Simulation summary

compound; system; method; remark; result
clean Ir(111); ordered monolayer of the amine C6H7N (R-NH2 → RNH2*, R = phenyl), packing density 5.24 molecules/nm², 2 per supercell; r²SCAN+rVV10 on rev-vdW-DF2 geometries; "this kind of calculation missed its lab check; such changes were mostly too negative; not every molecule is bonded to the surface"; work function difference (coated minus uncoated) -2.23 eV
bare tetragonal SrTiO3(001), TiO2-ended; ordered monolayer of the phosphonic acid C10H6F17O3P (R-PO(OH)2 → RPO3H* + H*, R = 1H,1H,2H,2H-perfluorodecyl, H* on a surface anion), packing density 1.65 molecules/nm², 1 per supercell; r²SCAN+rVV10 on rev-vdW-DF2 geometries; "this kind of calculation missed its lab check; such changes were mostly too negative"; work function shift relative to the uncoated surface, from the vacuum potential step in the absence of band bending -0.56 eV
clean Al(111); ordered monolayer of the phosphonic acid C8H19O3P (R-PO(OH)2 → RPO3* + H2, R = octyl), packing density 4.15 molecules/nm², 2 per supercell; rev-vdW-DF2; "this kind of calculation missed its lab check; such changes were mostly too negative; a thicker slab binds a little more weakly"; work function difference (coated minus uncoated) -1.11 eV
adsorbate-free θ-phase TaN(0001) with Ta as the top layer; ordered monolayer of the phosphonic acid C6H7O3P (R-PO(OH)2 → RPO3H* + ½ H2, R = phenyl), packing density 3.36 molecules/nm², 1 per supercell; optB88-vdW on rev-vdW-DF2 geometries; "this kind of calculation missed its lab check; such changes were mostly too negative; noisy by about 0.05 eV; a packing that reacted further is lower, so the layer may not last"; work function difference (coated minus uncoated) -3.12 eV
adsorbate-free MgO(100); ordered monolayer of the thiol C4H10S (R-SH → RS* + H*, R = butyl, H* on a surface anion), packing density 3.79 molecules/nm², 1 per supercell; optB88-vdW on rev-vdW-DF2 geometries; "this kind of calculation missed its lab check; such changes were mostly too negative; protons moved, so the layer isn't quite the equation's product"; work function shift relative to the uncoated surface, from the vacuum potential step in the absence of band bending -1.03 eV
adsorbate-free TiN(100); ordered monolayer of the carboxylic acid C12H22O2 (R-COOH → RCOO* + ½ H2, R = undec-10-enyl), packing density 3.74 molecules/nm², 1 per supercell; optB88-vdW on rev-vdW-DF2 geometries; "this kind of calculation missed its lab check; such changes were mostly too negative; noisy by about 0.05 eV"; work function difference (coated minus uncoated) 0.47 eV
bare Ti(0001); ordered monolayer of the phosphonic acid C12H27O3P (R-PO(OH)2 → RPO3H* + ½ H2, R = dodecyl), 3.37 molecules per nm², 1 per cell; r²SCAN+rVV10 on rev-vdW-DF2 geometries; "this kind of calculation missed its lab check; r2SCAN+rVV10's magnetism here may be an artefact; such changes were mostly too negative; without spin, though the layer may be magnetic"; work function difference (coated minus uncoated) -2.12 eV
clean Au(111); ordered monolayer of the carboxylic acid C13H10O2 (R-COOH → RCOO* + ½ H2, R = biphenyl-4-yl), packing density 3.92 molecules/nm², 2 per supercell; rev-vdW-DF2; "this kind of calculation missed its lab check; such changes were mostly too negative; without the herringbone reconstruction"; work function difference (coated minus uncoated) -1.13 eV
rutile GeO2, clean (110) surface; ordered monolayer of the alcohol C18H38O (R-OH → RO* + H*, R = octadecyl, H* on a surface anion), packing density 3.74 molecules/nm², 2 per supercell; r²SCAN+rVV10 on rev-vdW-DF2 geometries; "this kind of calculation missed its lab check; sensitive to the slab's thickness; such changes were mostly too negative; protons moved, so the layer isn't quite the equation's product"; work function shift relative to the uncoated surface, from the vacuum potential step in the absence of band bending -2.33 eV
bare anatase TiO2(101); ordered monolayer of the carboxylic acid C13H23F3O2 (R-COOH → RCOO* + H*, R = 12,12,12-trifluorododecyl, H* on a surface anion), 3.88 molecules per nm², 3 per cell; rev-vdW-DF2; "this kind of calculation missed its lab check; such changes were mostly too negative; protons moved, so the layer isn't quite the equation's product"; work function shift relative to the uncoated surface, from the vacuum potential step in the absence of band bending -0.29 eV
clean Ag(111); ordered monolayer of the alcohol C8H18O (R-OH → RO* + ½ H2, R = octyl), packing density 4.63 molecules/nm², 1 per supercell; r²SCAN+rVV10 on rev-vdW-DF2 geometries; "this kind of calculation missed its lab check; such changes were mostly too negative"; work function difference (coated minus uncoated) -0.79 eV
adsorbate-free AlN(10-10); ordered monolayer of the carboxylic acid C7H6O2 (R-COOH → RCOO* + H*, R = phenyl, H* on a surface anion), packing density 4.32 molecules/nm², 2 per supercell; BEEF-vdW on rev-vdW-DF2 geometries; "this kind of calculation missed its lab check; such changes were mostly too negative"; work function shift relative to the uncoated surface, from the vacuum potential step in the absence of band bending -1.18 eV